* freestanding (001)-oriented nonpolar Pbcn ZrO$_{2}$ thin film with a thickness of 8 cation layers, clean slab, indexed to a 5.0 × 5.6 × 5.2 Å bulk cell: r²SCAN+rVV10 (remark: not checked against measurements; the Pbcn crystal isn't quite a minimum; the film left that phase as it relaxed, and what it became depends on the search) ECoN in cation layer 1 from the surface (mean of both sides) 4.9, ECoN in cation layer 2 from the surface (mean of both sides) 6.4, ECoN in cation layer 3 from the surface (mean of both sides) 6.4, ECoN in cation layer 4 from the surface (mean of both sides) 6.4
* a free-standing (101) film of 8 cation layers cut from tetragonal (P42/nmc) Hf0.5Zr0.5O2, indexed on a 3.6 × 3.6 × 5.2 Å cell, Hf and Zr in alternate planes, bare: r²SCAN+rVV10 (remark: not checked against measurements) ECoN in cation layer 1 from the surface (mean of both sides) 6.1, ECoN in cation layer 2 from the surface (mean of both sides) 7.0, ECoN in cation layer 3 from the surface (mean of both sides) 6.8, ECoN in cation layer 4 from the surface (mean of both sides) 6.8
* free-standing HfO$_{2}$ slab (parent phase: tetragonal P42/nmc, orientation: (112), cation layers: 8), 1 oxygen per 36 Å² of each face exchanged for 2 chlorine apiece, indices for lattice parameters 3.6, 3.6 and 5.2 Å: r²SCAN+rVV10 (remark: not checked against measurements; it may have no barrier to the lower form; only metastable) ECoN in cation layer 1 from the surface (mean of both sides) 5.6, ECoN in cation layer 2 from the surface (mean of both sides) 6.1, ECoN in cation layer 3 from the surface (mean of both sides) 7.1, ECoN in cation layer 4 from the surface (mean of both sides) 6.6
* unsupported (100) slab of rutile TiO$_{2}$ (space group P42/mnm) containing 6 cation layers, 2×2 supercell, 3 HF adsorbed on each surface per 54 Å² cell: r²SCAN+rVV10 (remark: not checked against measurements) ECoN in cation layer 1 from the surface (mean of both sides) 5.2, ECoN in cation layer 2 from the surface (mean of both sides) 5.8, ECoN in cation layer 3 from the surface (mean of both sides) 5.9